| Formula | Case | Theory | Remark | Heaped or upright minus flat-lying energy difference [eV] |
|---|---|---|---|---|
| adsorbed zinc cluster of 6 atoms on single-layer MoSe₂ | no reaction with the surface | PBEsol | the same calculation in r2SCAN+rVV10 missed its lab check; a larger cell may hold a lower, longer shape | 0.27 |
| 6-atom Bi cluster on β-Si₃N₄(101̄0) with 4.5 NH₂ and 4.5 NH per nm² | no reaction with the surface | r²SCAN+rVV10 | this method missed its lab check | -1.80 |
| 6-atom rhenium cluster supported on monolayer PtSe₂ in the 1T phase | no reaction with the surface | PBEsol | the same calculation in r2SCAN+rVV10 missed its lab check; rests on an intact structure that is metastable against reacting with the surface | -3.94 |
| Fe cluster of 2 atoms on the Si(111) surface, each top Si site bearing a single CH₃ | no reaction with the surface | HSE06+D3(BJ)//r²SCAN+rVV10 | the same calculation in r2SCAN+rVV10 missed its lab check; an atom lies within the surface; the lowest form lies wholly beneath the top layer; the flat form isn't level | 1.33 |